Simulation summary

We ran PBEsol on HSE06 geometries on a pair made of an O-on-N substitution and an O-on-N substitution (O_N–O_N) in AlN (charge +1, spin 1/2, about Cs symmetry, nucleus: Al with 4 N at 1.88 to 1.90 Å, 3.12 Å from the atom with the most spin) (remark: this charge is never the stable one) and found that its e²qQ/h of ²⁷Al is 1.47 MHz and its Voronoi spin population of the atom is 0.011 electrons.